Simulation summary

| formula | symmetry | system | method | volumetric change ΔV/V on adopting the C1_b (half-Heusler) structure [%] | ΔE_g^DFT (initial phase → half-Heusler) [eV] |
|---|---|---|---|---|---|
| RbZnBi intermetallic | #194 | type: half-Heusler | a second structure type | -10.6 | 0.00 |